{"compound": "AgAsSe", "space_group": "Pnma", "system": "(010) surface", "method": "DFT (r2SCAN)", "surface energy [J/m2]": 0.33}
{"compound": "Ba3Sn2", "space_group": "#96", "system": "(100) face", "method": "DFT (r2SCAN)", "surface energy [J/m2]": 0.59}